DFT results

According to HSE06 on r2SCAN geometries, an O atom (bonded to 3 Ga at 1.85 to 1.92 Å) in amorphous In-Ga-Zn oxide (In:Ga:Zn = 2:3:1) (defect-free, quenched sample 7) (remark: such values missed their lab check; a learned potential made the glass) has a ¹⁷O quadrupole coupling constant (C_Q) of 6.43 MHz.

According to LAK on r2SCAN geometries, an O atom (neighbours Ga at 1.83 Å (which has 4 O), Ga at 1.85 Å (4 O), Zn at 2.01 Å (3 O); 3.2 Å from the defect) at an O vacancy holding one H (charge +1; as H on metal; the missing O was bonded to 2 Ga and 1 Zn; nearest metals Ga at 1.6 Å, Ga at 2.0 Å, Zn at 2.5 Å, Zn at 3.1 Å and Zn at 3.3 Å) in a-GaZnO (Ga:Zn = 1:1) (remark: such values missed their lab check; a learned potential made the glass) has a ¹⁷O quadrupole coupling constant (C_Q) of 5.50 MHz and an EFG asymmetry parameter η of 0.52.

At the LAK on r2SCAN geometries level, an O atom (bonded to 2 Ga and 1 Zn; 3.89 Å from the defect) at an O vacancy (charge +2; the missing O was bonded to 2 Ga and 1 Zn; nearest metals Ga at 2.3 Å, Zn at 2.4 Å, Ga at 2.6 Å, Ga at 3.5 Å and Ga at 3.6 Å) in amorphous In-Ga-Zn oxide (In:Ga:Zn = 1:4:1) (remark: such values missed their lab check; a learned potential made the glass) shows a ¹⁷O quadrupole coupling constant (C_Q) of 4.80 MHz.

According to LAK on r2SCAN geometries, an O atom (bonded to 1 In, 1 Ga and 2 Zn; 3.54 Å from the defect) at interstitial H (charge +1; as a hydroxyl; nearest metals Zn at 2.4 Å, Ga at 2.6 Å, Zn at 2.6 Å, Zn at 2.7 Å and In at 2.8 Å) in amorphous In-Ga-Zn oxide (In:Ga:Zn = 5:1:6) (remark: such values missed their lab check; a learned potential made the glass) has a ¹⁷O quadrupole coupling constant (C_Q) of 2.80 MHz.

According to LAK on r2SCAN geometries, an O atom (bonded to 4 Zn; 3.25 Å from the defect) at an O vacancy (charge 0; the missing O was bonded to 1 Ga and 3 Zn; nearest metals Ga at 1.5 Å, Zn at 1.6 Å, Zn at 2.7 Å, Zn at 2.8 Å and Zn at 3.1 Å) in a-GaZnO (Ga:Zn = 1:5) (remark: such values missed their lab check; a learned potential made the glass) has a ¹⁷O quadrupole coupling constant (C_Q) of 0.99 MHz.

At the LAK on r2SCAN geometries level, an O atom (bonded to 4 Zn; 3.34 Å from the defect) at interstitial H (charge -1; as a hydroxyl; nearest metals Zn at 2.4 Å, Zn at 2.4 Å, Zn at 2.4 Å, Zn at 2.7 Å and Ga at 2.9 Å) in a-GaZnO (Ga:Zn = 1:2) (remark: such values missed their lab check; a learned potential made the glass; it may ionize in a larger cell; metals trap two of the electrons, and in HSE06 such forms are almost never as stable as charge +1; includes a lasting rearrangement of the glass) shows a ¹⁷O quadrupole coupling constant (C_Q) of -1.14 MHz.

At the r²SCAN level, an O atom (bonded to 1 In and 3 Ga; to 1 In and 2 Ga without the defect; 2.99 Å from the defect) at an O vacancy holding two H (charge 0; as two H on metals; the missing O was bonded to 3 Ga; nearest metals Ga at 1.9 Å, Ga at 2.3 Å, Ga at 2.4 Å, Ga at 2.9 Å and Ga at 3.0 Å) in a-InGaO (In:Ga = 1:2) (remark: such values missed their lab check; a learned potential made the glass) shows a ¹⁷O quadrupole coupling constant (C_Q) of 3.44 MHz and an EFG asymmetry parameter η of 0.21.

At the LAK on r2SCAN geometries level, an O atom (bonded to 1 In and 2 Zn; 3.97 Å from the defect) at interstitial H (charge +1; as a hydroxyl; nearest metals In at 2.6 Å, In at 2.6 Å, In at 2.7 Å, Zn at 2.8 Å and Zn at 2.9 Å) in a-InZnO (In:Zn = 2:1) (remark: such values missed their lab check; a learned potential made the glass) shows a ¹⁷O quadrupole coupling constant (C_Q) of 4.71 MHz.

At the r²SCAN level, an O atom (bonded to 3 In at 2.11 to 2.13 Å) in amorphous In2O3 (defect-free, quenched sample 6) (remark: such values missed their lab check; a learned potential made the glass) shows a ¹⁷O quadrupole coupling constant (C_Q) of 4.51 MHz and an EFG asymmetry parameter η of 0.49.

According to LAK on r2SCAN geometries, an O atom (bonded to 1 In, 2 Ga and 1 Zn; 3.32 Å from the defect) at an O vacancy (charge +2; the missing O was bonded to 2 In, 1 Ga and 1 Zn; nearest metals In at 2.5 Å, Zn at 2.5 Å, In at 2.6 Å, Ga at 3.1 Å and Ga at 3.1 Å) in amorphous In-Ga-Zn-O (In:Ga:Zn = 3:2:1) (remark: such values missed their lab check; a learned potential made the glass; the sign means little, as η is near 1) has a ¹⁷O quadrupole coupling constant (C_Q) of -2.45 MHz.

According to HSE06 on r2SCAN geometries, an O atom (bonded to 1 In and 2 Ga; 3.88 Å from the defect) at interstitial H (charge -1; as H on metal; nearest metals Zn at 1.6 Å, Zn at 1.8 Å, Zn at 2.9 Å, In at 3.3 Å and Ga at 3.5 Å) in amorphous In-Ga-Zn-O (In:Ga:Zn = 1:2:1) (remark: such values missed their lab check; a learned potential made the glass; usually not the lowest form at this charge; includes a lasting rearrangement of the glass) has a ¹⁷O quadrupole coupling constant (C_Q) of 5.11 MHz.

At the LAK on r2SCAN geometries level, an O atom (bonded to 1 Ga and 2 Zn; 2.17 Å from the defect) at an O vacancy holding one H (charge +1; as H on metal; the missing O was bonded to 2 Ga and 1 Zn; nearest metals Ga at 2.1 Å, Zn at 2.4 Å, Ga at 2.5 Å, Ga at 2.6 Å and Zn at 3.2 Å) in a-GaZnO (Ga:Zn = 2:1) (remark: such values missed their lab check; a learned potential made the glass) shows a ¹⁷O quadrupole coupling constant (C_Q) of 5.82 MHz.

At the HSE06 on r2SCAN geometries level, an O atom (bonded to 3 Ga at 1.82 to 1.89 Å) in a-GaZnO (Ga:Zn = 5:1) (quenched, defect-free, sample ID 3) (remark: such values missed their lab check; a learned potential made the glass) shows a ¹⁷O quadrupole coupling constant (C_Q) of 4.18 MHz.

According to r²SCAN, an O atom (bonded to 2 In and 1 Ga; to 1 In and 2 Ga without the defect; 2.55 Å from the defect) at an O vacancy holding one H (charge +1; as H on metal; the missing O was bonded to 3 In and 1 Ga; nearest metals In at 2.5 Å, In at 2.5 Å, In at 2.7 Å, Ga at 2.7 Å and In at 3.0 Å) in a-InGaO (In:Ga = 1:1) (remark: such values missed their lab check; a learned potential made the glass; includes a lasting rearrangement of the glass) has a ¹⁷O quadrupole coupling constant (C_Q) of 3.73 MHz and an EFG asymmetry parameter η of 0.36.

According to HSE06 on r2SCAN geometries, an O atom (bonded to 2 Ga and 1 Zn at 1.88 to 1.96 Å) in amorphous In-Ga-Zn oxide (In:Ga:Zn = 2:1:3) (defect-free, quenched sample 3) (remark: such values missed their lab check; a learned potential made the glass) has a ¹⁷O quadrupole coupling constant (C_Q) of 5.21 MHz.

At the HSE06 on r2SCAN geometries level, an O atom (bonded to 2 In and 1 Zn at 1.93 to 2.12 Å) in amorphous In-Zn oxide (In:Zn = 1:2) (defect-free, quenched sample 7) (remark: such values missed their lab check; a learned potential made the glass; the sign means little, as η is near 1) shows a ¹⁷O quadrupole coupling constant (C_Q) of 5.44 MHz.

At the r²SCAN level, an O atom (bonded to 1 In and 3 Ga at 1.98 to 2.28 Å) in amorphous In-Ga oxide (In:Ga = 1:5) (defect-free, quenched sample 7) (remark: such values missed their lab check; a learned potential made the glass) shows a ¹⁷O quadrupole coupling constant (C_Q) of -2.40 MHz and an EFG asymmetry parameter η of 0.37.

At the HSE06 on r2SCAN geometries level, an O atom (bonded to 1 In, 2 Ga and 1 Zn; 3.77 Å from the defect) at an O vacancy (charge +2; the missing O was bonded to 4 Zn; nearest metals Zn at 1.9 Å, Zn at 2.0 Å, Zn at 2.2 Å, Zn at 2.5 Å and Zn at 3.4 Å) in amorphous In-Ga-Zn-O (In:Ga:Zn = 1:1:4) (remark: such values missed their lab check; a learned potential made the glass; includes a lasting rearrangement of the glass) shows a ¹⁷O quadrupole coupling constant (C_Q) of 4.23 MHz.

According to LAK on r2SCAN geometries, an O atom (neighbours Ga at 1.89 Å (which has 6 O), In at 2.23 Å (6 O), In at 2.26 Å (6 O), In at 2.28 Å (4 O); 3.51 Å from the defect) at an O vacancy (charge 0; the missing O was bonded to 2 In and 2 Ga; nearest metals In at 1.7 Å, Ga at 1.7 Å, In at 2.1 Å, Ga at 2.9 Å and Ga at 3.6 Å) in a-InGaO (In:Ga = 2:1) (remark: such values missed their lab check; a learned potential made the glass; includes a lasting rearrangement of the glass; the sign means little, as η is near 1) has a ¹⁷O quadrupole coupling constant (C_Q) of -1.80 MHz and an EFG asymmetry parameter η of 0.92.

At the r²SCAN level, an O atom (bonded to 3 In and 1 Zn; 3.18 Å from the defect) at interstitial H (charge +1; as a hydroxyl; nearest metals In at 2.6 Å, In at 2.6 Å, In at 2.6 Å, In at 2.8 Å and Zn at 2.8 Å) in a-InZnO (In:Zn = 5:1) (remark: such values missed their lab check; a learned potential made the glass; includes a lasting rearrangement of the glass) shows a ¹⁷O quadrupole coupling constant (C_Q) of -2.29 MHz and an EFG asymmetry parameter η of 0.10.

According to LAK on r2SCAN geometries, an O atom (bonded to 2 Ga and 1 Zn; 3.57 Å from the defect) at an O vacancy (charge 0; the missing O was bonded to 2 Ga and 1 Zn; nearest metals Ga at 1.0 Å, Ga at 2.0 Å, Zn at 2.4 Å, Zn at 3.1 Å and Zn at 3.6 Å) in amorphous In-Ga-Zn-O (In:Ga:Zn = 1:3:6) (remark: such values missed their lab check; a learned potential made the glass) has a ¹⁷O quadrupole coupling constant (C_Q) of 4.54 MHz.

According to r²SCAN, an O atom (bonded to 3 Ga at 1.89 to 1.95 Å) in amorphous Ga2O3 (quenched, defect-free, sample ID 8) (remark: such values missed their lab check; a learned potential made the glass) has a ¹⁷O quadrupole coupling constant (C_Q) of 5.85 MHz and an EFG asymmetry parameter η of 0.47.

According to HSE06 on r2SCAN geometries, an O atom (bonded to 4 In; 2.60 Å from the defect) at interstitial H (charge +1; as a hydroxyl; nearest metals Ga at 2.4 Å, In at 2.6 Å, In at 2.8 Å, In at 2.9 Å and Zn at 3.2 Å) in amorphous In-Ga-Zn-O (In:Ga:Zn = 10:1:1) (remark: such values missed their lab check; a learned potential made the glass; includes a lasting rearrangement of the glass) has a ¹⁷O quadrupole coupling constant (C_Q) of -1.43 MHz.